{"formula": "orthorhombic CuO3Pd", "sg": "Cmmm, no. 65", "xc": "r2SCAN+U", "largest sphere-integrated spin magnetisation [μ_B]": 0.70}
{"formula": "tetragonal Al5FeIr4", "sg": "P4/mmm, no. 123", "xc": "r2SCAN", "400–700 nm absorption cross section per volume of a sphere in water in the small-particle limit [μm²/μm³]": 16, "700–1350 nm absorption cross section per volume of a sphere in water in the small-particle limit [μm²/μm³]": 7.2}